Calculated properties

| compound | space group | system | method | result |
|---|---|---|---|---|
| cobalt aluminide (CoAl) | R-3m, #166 | - | DFT (PBE) | electronic density of states near the Fermi level (within about 0.2 eV) 0.870 states/eV per atom; mean carrier speed at the Fermi energy 3.527 10⁵ m/s; near-EF spin polarization -30.42 %; largest local spin magnetic moment μ_spin 0.688 μ_B |
| TiMoCo4 | F-43m | +1% uniaxial strain along [111] | DFT-LDA | electronic density of states near the Fermi level (within about 0.2 eV) 1.751 states/eV per atom |
| InTe | Fm-3m | -3.6% biaxial strain in the (001) plane, other dimensions held | DFT (PBEsol) | electronic density of states near the Fermi level (within about 0.2 eV) 0.400 states/eV per atom; mean carrier speed at the Fermi energy 10.79 10⁵ m/s; strain energy per atom 32.47 meV/atom; average in-plane normal stress (+ tensile, − compressive) -5.523 GPa |
| SnTe6Zr2 | P-3m1, #164 | fixed SnPt2Te6 cell | DFT-LDA | electronic density of states near the Fermi level (within about 0.2 eV) 0.417 states/eV per atom |
| CoCrSi2 | P21 | +2.25% shear strain between [001] and [010] | DFT (PBE) | electronic density of states near the Fermi level (within about 0.2 eV) 0.732 states/eV per atom; near-EF spin polarization -15.65 %; largest local spin magnetic moment μ_spin 0.448 μ_B; strain energy per atom 1.981 meV/atom; stress in shear 2.418 GPa |
| CuAu | Pm-3m | - | r²SCAN+rVV10 | electronic density of states near the Fermi level (within about 0.2 eV) 0.272 states/eV per atom; mean carrier speed at the Fermi energy 13.11 10⁵ m/s |
| ZrNbO4 | R-3m | -2.25% uniaxial strain along [11-20], other dimensions held | DFT (PBE) | electronic density of states near the Fermi level (within about 0.2 eV) 0.934 states/eV per atom; strain energy per atom 5.920 meV/atom; uniaxial stress σ (positive in tension) -7.787 GPa |
| HfS4W | I-4, #82 | - | DFT (PBE) | electronic density of states near the Fermi level (within about 0.2 eV) 1.035 states/eV per atom |